First-principles data

Task: estimate the r2SCAN shifted to the HSE06 gap result for tetragonal NaGdPd2F8 (I422, No. 97).
Answer: direct absorption onset at α = 1 μm⁻¹ 3.59 eV, calculated E_onset − E_g 0.24 eV, direct absorption onset at α = 10 μm⁻¹ 6.85 eV, α_dir(589 nm) 0.00 per μm and photovoltaic efficiency limit of a 0.5 μm film from direct optical transitions 0.9 %

Task: estimate the r2SCAN shifted to the HSE06 gap result for triclinic SrCuNpO5 (P-1, No. 2).
Answer: direct absorption onset at α = 1 μm⁻¹ 2.91 eV, calculated E_onset − E_g 0.17 eV, direct absorption onset at α = 10 μm⁻¹ 4.23 eV, α_dir(589 nm) 0.00 per μm and photovoltaic efficiency limit of a 0.5 μm film from direct optical transitions 5.0 %